Simulation summary

1. Ca1 La1 Pt1 in Pnma: r²SCAN bulk modulus 50 GPa
2. Ge1 Ho1 Si1 in Cmcm: LDA density 7.70 g/cm³, energy above competing phases 40 meV/atom, states at Fermi level 0.40 per eV per atom
3. Hf1 O4 Ti1 in P-1, neutral oxygen-site vacancy, O-rich limit: r²SCAN formation energy 5.73 eV
4. InSn2As in I-42d, (111) surface: r²SCAN+rVV10 surface energy 0.62 J/m²
5. As6 Ba4 Cd3 Li2 in Cmcm: HSE calculated band gap 0.97 eV
6. Bi3 O2 S3 in I4/mmm, chlorine in an interstitial position: the study of a defect (r²SCAN+rVV10, against HSE06's band edges) defect's formation energy in mid-gap, under the growth that favours it 2.10 eV, interstitial's formation energy in mid-gap, from its element 0.18 eV
7. Ti3ZnO in Cmcm: r²SCAN shear modulus 98 GPa, Young's modulus 245 GPa
8. Sm2MnRhO6 in P-1: HSE volume 11.7 Å³ per atom
9. Cl1 S1 V1(40-1) slab in C2/m: r²SCAN+D4 surface energy 0.24 J/m²
10. Ni1 Ti2(100) slab in Fd-3m: r²SCAN work function 3.66 eV
11. Bi1 S4 Y6 in Cmcm: r²SCAN+rVV10 shear modulus 41 GPa, Young's modulus 105 GPa
12. Ca16 Hf1 O48 V15 in P-1: r²SCAN+U formation energy -2.99 eV per atom
13. wurtzite-stannite Cu₂ZnGeS₄: r²SCAN binding energy of a hydrogen-like donor 28.4 meV, orbital radius of a hydrogen-like donor 25.8 Å, static permittivity that screens a point charge 9.8
14. V2W4Mo3 in I4/mmm: r²SCAN mean surface energy of the equilibrium shape 3.33 J/m², share of the equilibrium shape on its main form of face 44 %, flatness of the equilibrium shape 1, elongation of the equilibrium shape 1, sphericity of the equilibrium shape 0.96, formation energy of a 5 nm particle 0.320 eV per atom
15. Cu2 Ni1(0001) slab in P-3m1: RPBE adsorption energy of O by RPBE 1.06 eV
16. AgAu31S16 in R-3m: B3LYP calculated band gap with spin-orbit coupling 2.90 eV, density 8.83 g/cm³, energy above competing phases 0 meV/atom
17. Bi1 La1 Se1 in P4/nmm: r²SCAN+rVV10 shear modulus 41 GPa, Young's modulus 101 GPa
18. orthorhombic ZnSiN₂(100) slab in Pna2₁: r²SCAN surface energy 2.14 J/m²
19. Ca1 Lu2 O4(131) slab in Cmcm: r²SCAN surface energy 1.30 J/m²
20. Al2 Pd5 Si1 in Pbam, oxygen in an interstitial position: r²SCAN binding energy of one added O atom 1.35 eV, volume that one added O atom takes up 11.4 Å³, change of the cell's net moment with one O atom added 0.00 μB
21. Ni7PdSi8 in P-1, (1-10) surface, no spin: r²SCAN surface energy 1.76 J/m²
22. Ta18MoGe11 in C2: r²SCAN density 13.82 g/cm³, energy above competing phases 145 meV/atom, cohesive energy 6.65 eV/atom, states at Fermi level 0.42 per eV per atom
23. 2H-WS₂ in P6₃/mmc: DD-r²SCANH with spin-orbit coupling excess of the least direct gap over the band gap by DD-r2SCANH 0.56 eV
24. Cr1 In1 O6 Te1 in P-31c: r²SCAN+U+rVV10 calculated band gap 1.79 eV